BEEF-vdW run on tetragonal Nb2RhCo2 (P4/mbm, no. 127), (100) facet, 10.1 Å thin film finished: E_vac − E_F = 4.25 eV
HSE06 run on tetragonal Ta8Pd (I4/mmm, no. 139), (100) facet, 9.6 Å thin film finished: E_vac − E_F = 3.73 eV
PBEsol run on orthorhombic TiPdSi (Pnma, no. 62), (110) facet, 4.8 Å thin film finished: E_vac − E_F = 4.58 eV
LDA run on hexagonal La6In2Sb (P-62m, no. 189), (10-10) facet, 15.1 Å thin film finished: E_vac − E_F = 3.04 eV
HSEsol run on rhombohedral Bi3S4 (R-3m, no. 166), nanosheet, thickness of 2 layers (remark: doubtful) finished: E_vac − E_F = 4.89 eV
r²SCAN run on Sc4TiSb5, (001) film, about 14 Å thick ({100} on the underlying cubic axes), with Zr for the outermost Sc finished: E_vac − E_F = 3.88 eV
r2SCAN+rVV10 run on rhombohedral Ag2CrBr6 (R-3, no. 148), nanosheet, thickness of 2 layers finished: E_vac − E_F = 6.53 eV
HSE06 run on rhombohedral LaPd2Ga (R-3m, no. 166), (11-20) facet, 8.8 Å thin film finished: E_vac − E_F = 3.73 eV
r2SCAN+SOC run on α-zirconium monosilicide, (110) facet, 6.6 Å thin film finished: E_vac − E_F = 3.93 eV
r2SCAN+D3(BJ) run on monoclinic AgBrCl (P21/m, no. 11), nanosheet, layer number N = 1 finished: E_vac − E_F = 6.75 eV
PBEsol run on tetragonal SrRuPF (P4/nmm, no. 129), (100) facet, 14.0 Å thin film finished: E_vac − E_F = 3.61 eV
r2SCAN+rVV10 run on tetragonal Hf3Au5 (P4/mmm, no. 123), (110) facet, 4.9 Å thin film finished: E_vac − E_F = 4.40 eV
HSE06 run on Mg4Pd2Ag3 (P-3m1), (10-10) surface, 11.7 Å film finished: E_vac − E_F = 3.87 eV
PBEsol run on monoclinic Ag2Zn8Ga (C2/m, no. 12), (001) facet, 12.7 Å thin film finished: E_vac − E_F = 4.37 eV
r²SCAN run on Ti2VSn (P4/mmm), (110) surface, 7.0 Å film finished: E_vac − E_F = 4.52 eV
HSE06 run on orthorhombic CuZn3Ga (Cmcm, no. 63), (110) facet, 8.1 Å thin film finished: E_vac − E_F = 4.21 eV
LDA run on hexagonal Zr4C2TeSe (P-6m2, no. 187), (11-20) facet, 5.2 Å thin film finished: E_vac − E_F = 4.19 eV
r²SCAN run on Hf2Zr2CN (Cmmm), (100) surface, 7.5 Å film finished: E_vac − E_F = 3.46 eV
r²SCAN run on tetragonal SrPdNiSb2 (P4/nmm, no. 129), (100) facet, 4.5 Å thin film finished: E_vac − E_F = 3.79 eV
LDA run on tetragonal germanium ditelluride (I-42d, no. 122), (110) facet, 20.5 Å thin film finished: E_vac − E_F = 4.99 eV
PBEsol run on Mo2S3Te, Re substituting for Mo (next to 4 S and 2 Te) in a sheet, on 1 of 12 sublattice sites (remark: doubtful) finished: E_vac − E_F = 4.56 eV
r2SCAN+SOC run on Y2SbTe (P4/mmm), (110) surface, 12.2 Å film finished: E_vac − E_F = 3.18 eV
rev-vdW-DF2 run on monoclinic niobium diarsenide (C2/m, no. 12), (100) facet, 12.2 Å thin film finished: E_vac − E_F = 4.96 eV
HSE06 run on Ti5In4Al (P4/mmm), (101) surface, 8.7 Å film finished: E_vac − E_F = 3.54 eV
N12 run on monoclinic RhAu3Cu4 (C2/m, no. 12), (100) facet, 4.0 Å thin film finished: E_vac − E_F = 4.73 eV
PBEsol run on orthorhombic LaAuZn2 (Cmcm, no. 63), (001) facet, 10.1 Å thin film finished: E_vac − E_F = 3.94 eV
LDA run on monoclinic FeCr2Se4 (C2/m, no. 12), (110) facet, 13.6 Å thin film finished: E_vac − E_F = 5.00 eV
HSE06 run on RuPdP (F-43m), (110) surface, 5.9 Å film finished: E_vac − E_F = 5.04 eV
r²SCAN run on rhombohedral Sc2SnN (R-3m, no. 166), (11-20) facet, 8.2 Å thin film finished: E_vac − E_F = 3.32 eV
HSE06 run on cubic Pd6Ag2B (Fm-3m, no. 225), (111) facet, 4.6 Å thin film (remark: doubtful) finished: E_vac − E_F = 4.89 eV
vdW-DF-C09 run on orthorhombic CaAu2Zn5 (Immm, no. 71), (010) facet, 11.1 Å thin film finished: E_vac − E_F = 3.51 eV
r2SCAN+D3(BJ) run on Ag2CuSnSe4 (I-42m), (100) surface, 14.2 Å film finished: E_vac − E_F = 5.15 eV